W2TiMoO8 (Cm, no. 8)
functional: MACE-MPA-0 (machine-learned potential)
remark: doubtful: it relaxed to a cell whose proportions differ from the given one's by over 8%
volume: 13.5 Å³ per atom

YScInN3 (Cmmm, no. 65)
functional: PET-OMAD-S (machine-learned potential)
energy of formation: -1.20 eV per atom